Relaxed structures from a DFT study of interstitial Li at the perfect screw dislocation in GaAs (F-43m)

They can include metastable forms and reference structures, such as a clean host or a free molecule. Learned potentials proposed many of the starting structures, and made any amorphous part.

The defect in the dipole's cell (As288Ga288Li, charge -3), relaxed in r2SCAN:
577
Lattice="21.2493 -19.6576 2.0034 20.655 19.6576 -2.0062 0 0 16.0337" pbc="T T T"
Ga 30.111 10.261 -0.953
As 13.839 9.338 -0.754
Ga 13.83 6.88 -0.691
As 27.774 9.495 -0.738
As 25.461 6.193 -0.559
Ga 16.152 10.171 -0.601
Ga 23.125 10.262 -0.561
As 16.152 12.627 -0.559
Ga 25.437 13.568 -0.577
As 18.506 6.114 -0.513
Ga 20.815 6.959 -0.49
As 20.812 9.415 -0.528
As 23.12 12.718 -0.496
Ga 18.46 13.471 -0.468
Ga 18.523 3.657 -0.372
As 18.437 15.924 -0.315
Ga 20.736 16.779 -0.282
Ga 40.738 0.393 0.032
As 20.65 19.228 -0.012
Ga 5.789 0.468 0.124
Ga 29.898 0.622 0.064
As 25.683 -3.66 0.371
Ga 14.1 -2.941 0.382
As 5.694 2.917 0.387
Ga 35.968 3.595 0.448
Ga 27.998 -2.828 0.452
As 33.654 2.727 0.617
Ga 8.015 3.703 0.611
As 8.004 6.171 0.726
As 30.404 -6.959 0.821
Ga 11.814 -6.236 0.793
As 11.827 -3.821 0.76
Ga 31.29 6.966 0.917
Ga 10.331 6.939 1.04
As 10.335 9.403 0.967
As 31.294 9.422 0.996
As 9.466 -6.945 1.146
Ga 32.73 -6.197 1.156
As 32.738 -3.746 1.189
As 28.941 6.266 1.216
Ga 12.663 10.185 1.202
As 12.706 2.752 1.301
Ga 28.958 3.843 1.291
Ga 26.613 10.295 1.31
As 15.009 6.075 1.358
As 17.322 9.37 1.421
As 24.295 9.456 1.429
As 26.615 12.749 1.385
Ga 14.974 13.455 1.427
Ga 15.005 3.607 1.496
As 21.988 6.154 1.524
Ga 17.321 6.911 1.466
Ga 24.297 7.002 1.454
Ga 19.633 10.212 1.476
As 19.625 12.668 1.531
Ga 21.935 13.513 1.532
As 4.76 -3.632 1.606
Ga 35.04 -2.932 1.569
Ga 7.074 -2.75 1.557
As 26.668 2.918 1.572
As 19.706 2.845 1.669
Ga 22.006 3.697 1.663
As 21.902 15.965 1.692
As 10.637 -0.621 1.8
As 34.911 -0.497 1.925
Ga 12.866 0.309 1.886
Ga 26.642 0.454 1.907
As 17.505 -0.462 1.994
As 24.365 -0.39 1.987
Ga 2.275 0.43 2.017
Ga 19.787 0.395 1.958
Ga 37.22 0.352 2.006
As 6.961 -0.317 2.104
As 20.008 -16.814 2.304
Ga 22.312 -15.962 2.313
As 22.205 -3.691 2.284
Ga 17.566 -2.911 2.27
Ga 24.508 -2.834 2.324
As 22.285 -13.506 2.448
As 19.927 -6.993 2.442
Ga 22.236 -6.145 2.442
As 15.27 -3.758 2.395
As 37.158 2.795 2.401
Ga 4.542 3.721 2.409
Ga 17.623 -12.752 2.499
Ga 24.598 -12.67 2.517
As 17.621 -10.293 2.549
As 24.592 -10.211 2.543
Ga 19.935 -9.449 2.494
Ga 15.282 -6.206 2.539
Ga 30.191 0.611 2.515
As 15.307 -13.594 2.604
As 26.903 -6.912 2.592
As 29.247 -3.644 2.563
Ga 26.904 -9.363 2.67
As 9.175 3.024 2.708
Ga 12.97 -9.467 2.768
As 12.971 -7.023 2.781
Ga 29.23 -6.099 2.76
Ga 10.636 -2.864 2.769
Ga 32.475 3.641 2.763
As 32.479 6.107 2.847
Ga 31.576 -2.907 3.147
Ga 9.078 0.624 3.121
As 11.52 6.113 3.113
Ga 30.115 10.257 3.059
As 33.91 -7.021 3.198
Ga 8.289 -6.082 3.22
As 30.139 2.973 3.224
Ga 11.525 3.643 3.198
Ga 13.837 6.917 3.317
Ga 27.782 7.014 3.277
As 13.832 9.379 3.253
As 27.785 9.469 3.281
As 8.314 -3.625 3.414
As 25.467 6.188 3.449
Ga 16.149 10.191 3.405
Ga 23.119 10.254 3.449
As 16.141 12.647 3.446
Ga 25.426 13.555 3.427
As 18.5 6.107 3.494
Ga 20.809 6.954 3.517
As 20.806 9.41 3.479
As 23.112 12.707 3.511
Ga 18.452 13.483 3.54
As 36.206 -3.751 3.577
As 16.213 2.8 3.561
Ga 18.517 3.649 3.635
Ga 25.491 3.732 3.565
Ga 38.507 -2.91 3.704
Ga 3.551 -2.835 3.663
As 23.186 2.886 3.684
As 18.422 15.938 3.693
Ga 20.725 16.787 3.729
As 28.004 -0.298 3.871
Ga 16.281 0.356 3.939
As 31.575 -0.663 3.954
As 13.988 -0.5 3.986
As 38.429 -0.46 3.971
As 3.381 -0.396 4.001
As 20.961 -0.426 3.99
Ga 33.778 0.287 4.049
Ga 23.243 0.435 3.966
Ga 40.724 0.392 4.02
As 20.629 19.236 4.004
Ga 5.657 0.427 4.084
As 23.481 -16.775 4.295
Ga 18.813 -16.011 4.338
As 18.74 -3.731 4.29
Ga 21.037 -2.876 4.257
Ga 18.762 -6.183 4.439
As 25.722 -3.628 4.379
Ga 14.085 -2.934 4.389
Ga 28.036 -2.739 4.431
As 5.716 2.903 4.396
As 18.799 -13.553 4.481
As 25.765 -13.477 4.527
Ga 21.112 -12.705 4.461
As 21.108 -10.247 4.499
Ga 23.423 -9.401 4.531
As 16.455 -7.026 4.531
As 23.42 -6.941 4.469
Ga 35.952 3.6 4.473
Ga 16.458 -9.478 4.57
Ga 25.735 -6.087 4.555
Ga 14.146 -12.76 4.655
Ga 28.079 -12.645 4.693
As 14.145 -10.307 4.726
As 28.078 -10.191 4.697
As 33.651 2.734 4.655
Ga 8.009 3.836 4.673
As 7.986 6.262 4.748
As 30.415 -6.949 4.831
Ga 11.779 -6.164 4.805
As 11.777 -3.71 4.763
Ga 30.407 -9.406 4.92
Ga 31.295 6.937 4.924
As 10.338 9.419 4.977
As 31.291 9.399 5.003
Ga 10.336 6.956 5.053
As 9.458 -6.942 5.161
Ga 32.755 -6.212 5.186
As 32.752 -3.791 5.219
As 28.97 6.158 5.233
Ga 12.662 10.2 5.231
As 12.715 2.734 5.316
Ga 26.609 10.299 5.31
Ga 28.974 3.693 5.364
As 15.01 6.07 5.359
As 17.322 9.372 5.422
As 24.295 9.45 5.436
As 26.61 12.75 5.391
Ga 14.975 13.456 5.449
Ga 7.06 -2.812 5.533
Ga 15.011 3.602 5.506
As 21.985 6.153 5.529
Ga 17.32 6.912 5.472
Ga 24.296 6.993 5.461
Ga 19.634 10.215 5.481
As 19.629 12.672 5.532
Ga 21.94 13.519 5.537
As 4.742 -3.655 5.608
Ga 35.033 -2.931 5.592
Ga 9.024 0.548 5.624
Li 30.064 0.539 5.612
As 26.648 2.918 5.586
As 19.705 2.844 5.672
Ga 22.007 3.698 5.663
As 21.912 15.974 5.694
Ga 26.752 0.469 5.846
Ga 19.772 0.392 5.939
As 17.494 -0.468 5.963
As 35.03 -0.493 5.993
As 6.821 -0.394 6.041
As 24.448 -0.388 5.989
Ga 12.809 0.288 5.976
Ga 37.292 0.35 6.03
Ga 2.27 0.432 6.057
As 19.999 -16.815 6.306
Ga 22.306 -15.968 6.316
As 22.217 -3.686 6.294
Ga 17.56 -2.915 6.267
Ga 24.524 -2.834 6.327
As 15.266 -3.765 6.392
As 37.175 2.798 6.407
Ga 4.54 3.723 6.389
As 22.288 -13.509 6.453
Ga 17.621 -12.75 6.511
Ga 24.602 -12.665 6.524
As 24.596 -10.207 6.55
Ga 19.936 -9.446 6.504
As 19.931 -6.99 6.453
Ga 15.279 -6.213 6.539
Ga 22.242 -6.143 6.45
As 15.307 -13.591 6.621
As 17.623 -10.29 6.56
As 26.914 -6.91 6.598
As 29.259 -3.61 6.576
As 9.155 2.862 6.648
Ga 26.914 -9.369 6.671
Ga 12.966 -9.481 6.757
As 12.967 -7.034 6.755
Ga 29.238 -6.071 6.762
Ga 32.418 3.595 6.8
Ga 10.636 -2.923 6.857
As 10.717 -0.505 6.947
As 32.46 6.076 6.866
As 11.505 6.083 7.115
Ga 30.111 10.249 7.061
As 33.908 -7.004 7.245
Ga 8.282 -6.078 7.234
Ga 31.595 -2.881 7.171
Ga 11.473 3.605 7.175
As 31.705 -0.48 7.266
As 30.122 2.771 7.34
Ga 13.83 6.882 7.319
Ga 27.779 7.014 7.251
As 13.839 9.341 7.251
As 27.781 9.464 7.269
As 8.294 -3.624 7.431
Ga 16.151 10.174 7.412
Ga 25.436 13.571 7.436
As 18.505 6.114 7.499
As 25.468 6.178 7.453
Ga 20.813 6.959 7.523
As 20.81 9.416 7.485
Ga 23.124 10.262 7.453
As 16.153 12.629 7.451
As 23.119 12.718 7.517
Ga 18.46 13.473 7.547
As 36.204 -3.751 7.599
As 16.225 2.799 7.572
Ga 18.52 3.657 7.639
Ga 25.482 3.721 7.598
Ga 38.503 -2.908 7.725
Ga 3.564 -2.825 7.671
As 23.174 2.884 7.688
As 18.438 15.926 7.695
Ga 20.737 16.781 7.732
Ga 16.368 0.353 7.948
Ga 23.232 0.433 7.938
As 14.118 -0.506 7.987
As 38.431 -0.46 8.019
As 3.474 -0.38 8.012
As 20.941 -0.426 7.976
As 27.824 -0.387 7.991
Ga 40.715 0.394 8.045
As 20.651 19.231 7.993
Ga 33.8 0.316 8.07
Ga 5.786 0.469 8.138
As 23.476 -16.771 8.303
Ga 18.82 -16.004 8.347
As 18.729 -3.729 8.294
Ga 21.028 -2.875 8.258
Ga 18.754 -6.183 8.445
As 25.698 -3.66 8.396
Ga 14.098 -2.944 8.396
As 5.693 2.918 8.402
As 18.805 -13.548 8.488
As 25.767 -13.474 8.537
Ga 21.116 -12.706 8.465
As 21.109 -10.249 8.506
Ga 23.423 -9.407 8.539
As 16.445 -7.025 8.539
As 23.413 -6.952 8.479
Ga 28.011 -2.81 8.468
Ga 35.978 3.616 8.473
Ga 16.448 -9.48 8.578
Ga 25.727 -6.11 8.562
Ga 8.014 3.703 8.627
Ga 14.127 -12.764 8.667
Ga 28.075 -12.623 8.734
As 14.128 -10.302 8.736
As 28.078 -10.172 8.72
Ga 30.046 0.396 8.707
As 33.679 2.759 8.668
As 8.004 6.171 8.741
As 30.414 -6.931 8.839
Ga 11.812 -6.241 8.808
As 11.825 -3.826 8.775
Ga 30.412 -9.396 8.931
Ga 31.288 6.951 8.926
As 10.337 9.4 8.98
As 31.291 9.411 9.012
Ga 10.331 6.936 9.055
As 9.465 -6.955 9.161
Ga 32.731 -6.147 9.215
As 28.943 6.23 9.23
Ga 12.671 10.163 9.216
As 32.716 -3.681 9.29
As 12.707 2.749 9.315
Ga 28.948 3.795 9.299
Ga 26.613 10.289 9.311
As 15.011 6.07 9.368
As 17.324 9.367 9.433
As 24.295 9.452 9.44
As 26.615 12.745 9.393
Ga 14.989 13.437 9.449
Ga 15.006 3.604 9.508
As 21.986 6.152 9.535
Ga 17.322 6.908 9.479
Ga 24.298 6.996 9.463
Ga 19.635 10.21 9.49
As 19.629 12.665 9.543
Ga 21.938 13.513 9.545
As 4.759 -3.63 9.619
Ga 35.037 -2.935 9.617
Ga 7.073 -2.751 9.571
As 26.653 2.897 9.599
As 19.701 2.844 9.68
Ga 22 3.696 9.671
As 21.906 15.965 9.704
As 10.638 -0.623 9.815
Ga 12.867 0.307 9.9
Ga 26.6 0.428 9.917
As 17.499 -0.464 10.002
As 34.98 -0.492 10.028
As 24.33 -0.4 10.001
Ga 2.276 0.432 10.027
Ga 19.78 0.394 9.958
As 6.961 -0.317 10.117
Ga 37.268 0.37 10.066
As 20.005 -16.812 10.315
Ga 22.311 -15.961 10.327
As 22.196 -3.696 10.299
Ga 17.563 -2.913 10.282
Ga 24.496 -2.841 10.334
As 15.268 -3.761 10.41
As 37.181 2.814 10.42
Ga 4.542 3.72 10.423
As 22.286 -13.504 10.462
Ga 17.629 -12.744 10.516
Ga 24.601 -12.666 10.532
Ga 19.936 -9.448 10.509
As 19.925 -6.993 10.458
Ga 22.234 -6.149 10.457
As 15.316 -13.579 10.625
As 17.624 -10.287 10.566
As 24.597 -10.206 10.559
As 26.915 -6.898 10.613
Ga 15.279 -6.208 10.554
As 29.266 -3.609 10.614
Ga 26.911 -9.354 10.687
As 9.175 3.022 10.723
Ga 12.966 -9.472 10.783
As 12.969 -7.027 10.796
Ga 29.248 -6.082 10.785
Ga 10.636 -2.866 10.784
Ga 32.487 3.661 10.78
As 32.475 6.123 10.872
Ga 9.077 0.622 11.135
As 11.522 6.107 11.127
Ga 30.113 10.26 11.07
As 33.931 -7.048 11.21
Ga 8.288 -6.084 11.232
Ga 29.934 0.674 11.157
Ga 11.525 3.638 11.213
Ga 31.579 -2.902 11.334
As 30.121 3.08 11.309
Ga 13.842 6.9 11.332
Ga 27.773 7.027 11.275
As 13.842 9.356 11.265
As 27.78 9.478 11.286
As 8.313 -3.627 11.428
Ga 16.156 10.177 11.422
Ga 25.427 13.553 11.439
As 18.501 6.105 11.509
As 25.462 6.189 11.461
Ga 20.81 6.952 11.531
As 20.807 9.408 11.494
Ga 23.12 10.253 11.461
As 16.157 12.631 11.463
As 23.113 12.706 11.525
As 36.234 -3.769 11.594
As 16.213 2.8 11.578
Ga 25.473 3.733 11.582
Ga 18.464 13.474 11.557
Ga 38.531 -2.915 11.724
Ga 3.554 -2.834 11.677
As 23.169 2.888 11.696
Ga 18.517 3.647 11.65
As 18.442 15.928 11.709
Ga 20.741 16.784 11.745
As 13.99 -0.5 12.002
As 38.485 -0.463 12.001
As 3.383 -0.396 12.013
As 20.929 -0.429 11.997
As 27.834 -0.335 11.956
Ga 16.284 0.356 11.953
Ga 23.197 0.438 11.97
Ga 40.765 0.395 12.041
As 20.653 19.233 12.027
Ga 5.658 0.426 12.098
Ga 33.908 0.37 12.11
As 23.481 -16.775 12.308
As 18.731 -3.732 12.305
Ga 21.026 -2.878 12.27
As 31.665 -0.564 12.349
Ga 18.833 -16.002 12.356
As 25.689 -3.639 12.401
Ga 14.085 -2.934 12.405
As 5.715 2.901 12.412
As 18.807 -13.545 12.498
As 25.764 -13.479 12.543
Ga 21.119 -12.702 12.477
As 21.109 -10.245 12.515
Ga 23.423 -9.403 12.547
As 16.453 -7.024 12.547
As 23.413 -6.946 12.486
Ga 18.759 -6.184 12.455
Ga 27.996 -2.775 12.467
Ga 35.993 3.631 12.486
Ga 16.458 -9.475 12.586
Ga 25.726 -6.097 12.572
Ga 14.147 -12.751 12.672
Ga 28.078 -12.651 12.709
As 14.144 -10.301 12.743
As 28.076 -10.197 12.713
As 33.686 2.79 12.675
Ga 8.009 3.831 12.689
Ga 11.779 -6.163 12.82
As 11.777 -3.709 12.778
As 7.985 6.256 12.765
Ga 30.408 -9.426 12.935
As 30.415 -6.969 12.85
Ga 31.28 6.961 12.94
As 10.34 9.403 12.993
As 31.289 9.417 13.02
Ga 10.336 6.943 13.069
As 9.457 -6.94 13.175
Ga 32.768 -6.297 13.197
Ga 12.673 10.159 13.244
As 32.808 -3.877 13.259
As 12.716 2.734 13.334
As 28.938 6.233 13.258
Ga 26.607 10.304 13.322
Ga 28.919 3.792 13.353
As 15.012 6.067 13.38
As 17.325 9.367 13.443
As 26.61 12.755 13.405
Ga 7.061 -2.812 13.549
Ga 15.013 3.599 13.526
As 21.984 6.155 13.546
Ga 17.323 6.907 13.491
Ga 24.294 6.997 13.475
As 24.294 9.454 13.451
Ga 19.637 10.211 13.5
Ga 14.988 13.435 13.462
As 4.743 -3.655 13.623
Ga 35.08 -2.963 13.608
Ga 9.025 0.547 13.64
As 26.626 2.933 13.602
As 19.633 12.667 13.553
Ga 21.944 13.516 13.555
As 19.702 2.845 13.692
Ga 22.002 3.699 13.683
As 21.917 15.971 13.715
Ga 26.641 0.483 13.891
As 17.49 -0.466 13.983
As 35.131 -0.515 13.987
As 24.366 -0.383 13.997
Ga 12.813 0.289 13.993
Ga 19.767 0.393 13.961
As 6.82 -0.394 14.057
Ga 2.287 0.431 14.077
Ga 37.376 0.367 14.053
As 20.013 -16.813 14.324
Ga 22.316 -15.966 14.334
As 22.199 -3.689 14.311
Ga 17.558 -2.913 14.286
Ga 24.497 -2.827 14.346
As 15.265 -3.762 14.41
As 37.194 2.804 14.422
Ga 4.542 3.72 14.408
As 22.29 -13.509 14.471
Ga 17.633 -12.738 14.527
Ga 24.603 -12.669 14.542
Ga 19.938 -9.443 14.52
As 19.927 -6.988 14.469
Ga 22.236 -6.144 14.467
As 15.318 -13.569 14.639
As 17.626 -10.282 14.577
As 24.591 -10.213 14.567
As 26.899 -6.928 14.614
Ga 15.28 -6.21 14.556
As 29.22 -3.662 14.59
Ga 26.908 -9.385 14.689
As 9.155 2.86 14.665
Ga 12.966 -9.472 14.774
As 12.967 -7.027 14.773
Ga 29.224 -6.12 14.783
Ga 32.439 3.644 14.799
Ga 10.637 -2.921 14.874
As 31.643 -0.594 14.904
As 32.459 6.11 14.878
As 10.72 -0.504 14.963
Ga 31.564 -3.029 15.143
As 11.505 6.081 15.135
Ga 8.283 -6.076 15.25
Ga 11.473 3.603 15.194
As 33.929 -7.055 15.25
As 30.097 2.944 15.289
Ga 27.761 7.056 15.281
As 8.295 -3.621 15.448
As 36.231 -3.772 15.616
As 16.227 2.801 15.594
Ga 25.476 3.738 15.615
Ga 38.525 -2.918 15.737
Ga 3.568 -2.828 15.69
As 23.173 2.889 15.709
As 27.719 -0.408 15.938
Ga 33.795 0.308 15.916
As 14.12 -0.503 16.008
As 38.464 -0.472 16.041
As 3.479 -0.383 16.036
As 20.931 -0.424 16.006
Ga 16.371 0.355 15.972
Ga 23.217 0.438 15.974
As 23.48 -16.773 16.323
As 18.728 -3.727 16.314
Ga 21.025 -2.873 16.281
Ga 18.839 -15.999 16.366
As 18.809 -13.545 16.505
Ga 21.12 -12.704 16.484
As 21.108 -10.249 16.523
As 23.407 -6.954 16.495
Ga 18.755 -6.181 16.464
As 25.766 -13.478 16.555
Ga 16.451 -9.475 16.596
Ga 23.421 -9.408 16.557
As 16.446 -7.021 16.557
Ga 25.72 -6.114 16.579
Ga 14.133 -12.75 16.684
As 28.074 -10.182 16.737
Ga 28.073 -12.631 16.752
As 14.131 -10.292 16.753
Ga 30.41 -9.417 16.947
